Simulation summary

Calculations on a rhenium-on-aluminum substitution (ReAl) in indium aluminum nitride InAl₇N₈ (Cm) (ordered alloy, Wyckoff position 4b coordinated by 4 N atoms at 1.90 Å on average, with Re and Al chemical potentials of -0.07 and -3.06 eV referenced to the pure elements) with r2SCAN with HSE06 band edges (remark: not checked against measurements) yield a formation energy at the VBM for charge state +2 of -1.61 eV, a formation energy at the VBM for charge state +1 of 0.72 eV, a formation energy at the VBM for charge state 0 of 3.93 eV, a formation energy at the VBM for charge state -1 of 7.92 eV, a formation energy at the VBM for charge state -2 of 12.60 eV and a midgap formation energy of 2.92 eV.
With HSE06 on r2SCAN geometries, we obtain for a Ga atom (bonded to 5 O at 1.88 to 2.06 Å) in amorphous In-Ga-Zn-O (In:Ga:Zn = 3:1:1) (no defects, quench #5) (remark: such values missed their lab check; a learned potential made the glass) a ⁷¹Ga QCC (C_Q) of -13.0 MHz.